Calculated properties

* GaRhTi (P6̄2m, No. 189): r2SCAN meta-GGA N_3d(E_F) of Ti in states/(eV·Ti atom) 0.55, N_4d(E_F) of Rh in states/(eV·Rh atom) 0.14, N_4s(E_F) of Ga in states/(eV·Ga atom) 0.009, N_4p(E_F) of Ga in states/(eV·Ga atom) 0.12
* BiAs₂S₄ (P1, No. 1): r2SCAN+rVV10 Bi 6s orbital occupancy per atom 1.9, occupied Bi 6s band center relative to the valence band maximum -10.39 eV, Bi 6p orbital occupancy per atom 2.2, As 4s orbital occupancy per atom 1.8, occupied As 4s band center relative to the valence band maximum -10.20 eV, As 4p orbital occupancy per atom 2.8